Computed values

Formula & Space group & Case & Functional & Remark & Result \\
\hline
copper & Fm$\bar{3}$m & step running along the [001] direction on the (110) facet, unreconstructed, monatomic step, from vicinal (650), terrace width 13.9 Å & r²SCAN+rVV10 on rescaled PBEsol geometries & this method missed its lab check & ledge formation energy per edge repeat unit 171 meV; E$_{step}$ per unit length 47.8 meV/Å \\
rutile TiO2 with 1 Al for Ti and 1 F for O in 8 formula units & - & lowest arrangement found, (101) film clamped to the lattice of RuO2, space group P1 & DFT-PBEsol & not checked against measurements; for one orientation of the dopants & lowest optical phonon frequency at q = 0 (24-atom cell, no non-analytic correction) 71 cm⁻¹; highest long-wavelength optical phonon frequency (24-atom cell, no longitudinal-transverse splitting) 824 cm⁻¹ \\
gas-phase reaction B2H6 → 2 BH3 & - & - & optB88-vdW//PBE0-D3(BJ) & not checked against measurements & ΔH$_{diss}$ at 298 K 166.3 kJ/mol \\
rhodium aluminide & Pm$\bar{3}$m & Rh_Al-V_Al pair & RPBE + transition-state theory with r²SCAN vibrations & the same calculation in r2SCAN missed its lab check on diffusion in compounds & log10 of the defect diffusion coefficient in cm²/s at 300 °C -18.6 \\